Calculated properties

Cu (space group Fm-3m), W-N pair (W on Cu's site and interstitial N), 108-site supercell, 4.10 Å apart, sharing 1 host neighbour, N beside 6 Cu | r2SCAN | change in the relaxation volume on pairing 0.1 Å³ | largest displacement of a host atom 0.17 Å | Bader charge of W 0.56 e | shortest W-Cu distance 2.53 Å | displacement of W off the lattice site 0.04 Å | Bader charge of N -1.21 e
Al (space group Fm-3m), Ti-H pair (Ti on Al's site and interstitial H), 108-site supercell, 1.79 Å apart, sharing 4 host neighbours, H beside 5 Al | r2SCAN | change in the relaxation volume on pairing -1.8 Å³ | largest displacement of a host atom 0.09 Å | Bader charge of Ti 0.96 e | shortest Ti-Al distance 2.81 Å | displacement of Ti off the lattice site 0.00 Å | Bader charge of H -1.23 e